DFT results

TM predicts that As2 Ca1 Mn2 [No. 164] (biaxial ε∥ = +2%, (0001) plane) (remark: not the ground state) has a net magnetization of 1.1 μ_B/atom. LDA gives Ag1 Al2 Pd1 [No. 225] (remark: without LO-TO splitting) a highest phonon wavenumber at q = 0 (without LO–TO splitting) of 274 1/cm.